DFT results

| formula | symmetry | functional | result |
|---|---|---|---|
| Mg3Rh2Pt | P4/mmm | r2SCAN | number of 4d electrons per rhodium atom in filled states 8.9; centre of gravity of the occupied Rh 4d states with respect to the Fermi energy -1.76 eV; number of 5d electrons per platinum atom in filled states 9.4; centre of gravity of the occupied Pt 5d states with respect to the Fermi energy -3.15 eV |
| BrCsGeI2 | Cm, #8 | r2SCAN+rVV10 | number of 5p electrons per cesium atom in filled states 6.0; DOS-weighted average of E − E_VBM over occupied Cs 5p states -8.79 eV; number of 4s electrons per germanium atom in filled states 1.9; DOS-weighted average of E − E_VBM over occupied Ge 4s states -7.37 eV; number of 4p electrons per germanium atom in filled states 1.9; number of 5p electrons per iodine atom in filled states 5.3 |
| CaNi2Si3 | Cmcm | r2SCAN | number of 3d electrons per nickel atom in filled states 8.9; centre of gravity of the occupied Ni 3d states with respect to the Fermi energy -3.17 eV; number of 3p electrons per silicon atom in filled states 3.2; centre of gravity of the occupied Si 3p states with respect to the Fermi energy -4.80 eV |
| C28H30N4O4 | P-1 | r2SCAN+rVV10 | number of 2p electrons per carbon atom in filled states 2.8; DOS-weighted average of E − E_VBM over occupied C 2p states -4.94 eV; number of 1s electrons per hydrogen atom in filled states 0.7; DOS-weighted average of E − E_VBM over occupied H 1s states -5.46 eV; number of 2p electrons per oxygen atom in filled states 4.6; DOS-weighted average of E − E_VBM over occupied O 2p states -4.08 eV |